With hybrid DFT (HSE06), we obtain for the O_C-B_C complex in cubic diamond (C) (charge -2, spin 1/2, about C1 symmetry, nucleus: C with 4 C at 1.53 to 1.55 Å, 2.33 Å from the atom with the most spin, the lower in isotropic coupling's size of 2 such) a principal ¹³C hyperfine value (smallest in size) of 37.9 MHz, a principal ¹³C hyperfine value (middle in size) of 38.3 MHz, a principal ¹³C hyperfine value (largest in size) of 48.3 MHz and a core-polarization part of the isotropic ¹³C hyperfine coupling of -2.57 MHz.

With hybrid DFT (HSE06), we obtain for the Si_Al-C_O complex in sapphire (Al2O3) (charge +1, spin 1, about C1 symmetry, nucleus: C with 1 Si at 1.83 Å and 3 Al at 2.00 to 2.18 Å, part of the defect and with the most spin) a principal ¹³C hyperfine value (smallest in size) of -38.9 MHz, a principal ¹³C hyperfine value (middle in size) of 62.3 MHz, a principal ¹³C hyperfine value (largest in size) of 70.6 MHz and a core-polarization part of the isotropic ¹³C hyperfine coupling of -79.1 MHz.

Calculations on the V_P-C_P complex in InP (charge +1, spin 1/2, about Cs symmetry, nucleus: C with 4 In at 2.17 to 2.26 Å, part of the defect, 6.62 Å from the atom with the most spin) with hybrid DFT (HSE06) (remark: this charge is never the stable one) yield a principal ¹³C hyperfine value (smallest in size) of -0.21 MHz, a principal ¹³C hyperfine value (middle in size) of -0.38 MHz, a principal ¹³C hyperfine value (largest in size) of 1.71 MHz and a core-polarization part of the isotropic ¹³C hyperfine coupling of -0.58 MHz.

Calculations on the Mg_Si-C_N complex in β-Si3N4 [P63/m, #176] (charge 0, spin 1/2, on the N site with 3 Si at a mean 1.73 Å, about C1 symmetry, nucleus: C with 1 N at 1.53 Å, 2 Si at 1.91 Å and 1 Mg at 2.27 Å, part of the defect and with the most spin) with hybrid DFT (HSE06) yield a principal ¹³C hyperfine value (smallest in size) of 22.6 MHz, a principal ¹³C hyperfine value (middle in size) of 25.5 MHz, a principal ¹³C hyperfine value (largest in size) of 227 MHz and a core-polarization part of the isotropic ¹³C hyperfine coupling of -78.1 MHz.

Calculations on the point defect Be_C in 4H-SiC [P63mc, #186] (4H polytype, charge -1, spin 1/2, on the quasi-cubic site of C, about Cs symmetry, nucleus: C with 4 Si at 1.86 to 1.90 Å, 3.19 Å from the atom with the most spin, mean of 2 alike) with hybrid DFT (HSE06) yield a principal ¹³C hyperfine value (smallest in size) of 1.22 MHz, a principal ¹³C hyperfine value (middle in size) of 1.59 MHz, a principal ¹³C hyperfine value (largest in size) of 6.80 MHz and a core-polarization part of the isotropic ¹³C hyperfine coupling of -1.47 MHz.